RPBE gives CaRhAl (101) (space group Pnma) a N adsorption energy (RPBE) of -0.19 eV.
RPBE predicts that the (010) surface of Tc3Co (space group Pmm2) has a N adsorption energy (RPBE) of -1.30 eV.
RPBE gives Y2Ru3Ga (0001) (space group R-3m) a N adsorption energy (RPBE) of -1.52 eV.
RPBE predicts that Li2ThGe2 (001) (space group I4/mmm) has a N adsorption energy (RPBE) of -1.05 eV.
RPBE predicts that the (0001) surface of MoOs2Ir2 (space group R-3m) has a N adsorption energy (RPBE) of 0.31 eV, an O adsorption energy (RPBE) of 1.10 eV and a RPBE adsorption energy difference E_ads(N) − E_ads(O) of -0.79 eV.
RPBE gives niobium monoxide (100) (space group Pm-3m) a N adsorption energy (RPBE) of -1.60 eV.
RPBE gives La3Pt2 (10-11) (space group R-3) a N adsorption energy (RPBE) of -2.08 eV.
RPBE predicts that CaThSi2 (001) (space group C2/c) has a N adsorption energy (RPBE) of -1.12 eV.